[DFT-LDA] orthorhombic ZnAu (No. 62) (remark: doubtful: it includes the strain energy of another functional's geometry): E_form = -0.17 eV per atom; vs observed: ZnAu (Pm-3m): formation enthalpy = -46.1 kJ/mol, or -0.239 eV/atom (298 K)